First-principles data

Al2NP (Cm) / DFT-r2SCAN / heat of formation: -0.94 eV/atom
Be₂Hf (P6/mmm), (112̄0) slab, 3.8 Å film / r²SCAN+SOC / WF: 4.24 eV
AsGa₄N₃ (Pm), Si on the As site (Si_As), 1 in 4 / r²SCAN+rVV10 / ΔE_sub: 0.89 eV
Ti2V2C3N (R-3m) / DFT-HSE06 / density of electronic states g(E) within roughly 0.4 eV on either side of the Fermi level: 0.336 states/eV per atom
PdScSi, thin film exposing the (112̄0) face, about 11 Å thick (on the ordered crystal's own axes), with Ag for the outermost Pd / DFT-PBEsol / theoretical electronic band gap: 0.00 eV
ordered Pt₃Si₀.₅Ge₀.₅ (I4̄2m) / DFT-PBEsol / theoretical electronic band gap: 0.00 eV
BiMn₇O₁₂ (Cm), neutral Mn vacancy (V_Mn) (site 3 of 5), 40-atom cell / DFT-r2SCAN / density of electronic states g(E) within roughly 0.4 eV on either side of the Fermi level: 0.174 states/eV per atom / near-EF spin polarization: 100 % / total spin magnetic moment of the cell: 49 Bohr magnetons / largest atomic spin magnetic moment: 3.619 Bohr magnetons
MnTa₃ (Pm3̄n), neutral Mn on the Ta site (Mn_Ta), 32-atom cell / DFT-PBEsol / density of electronic states g(E) within roughly 0.4 eV on either side of the Fermi level: 1.021 states/eV per atom